Simulation summary

Mg2LuSbO6 in C2/m by r²SCAN => mean distance between the magnesium site and the 5 closest atoms 2.131 Å
MgSnGeO5 in C2/c by r²SCAN => mean distance between the magnesium site and the 5 closest atoms 2.190 Å